First-principles data

[DFT-PBE] SrCo4C [Pnma]: unit-cell edge length a = 5.423 Å, length of lattice vector b = 5.299 Å, cell parameter along the c axis = 10.91 Å
[DFT-PBEsol] HfTiO4 [P-421m]: unit-cell edge length a = 4.703 Å, cell parameter along the c axis = 6.149 Å, crystal density = 7.088 g/cm3, ⟨dNN⟩ = 1.969 Å [experiment: HfTiO4 (Pbcn): density 7.21 g/cm³]